Calculated properties

With RPBE//r²SCAN+rVV10, we obtain for the reaction Zr* + TiF4(g) → [1 Ti in Zr's place]* + ZrF4(g) at a top Zr atom (originally bonded to 6 O) on clean m-ZrO2(-111) (1.33 nm² supercell) (remark: not checked against measurements) a reaction energy of the conversion of 0.44 eV.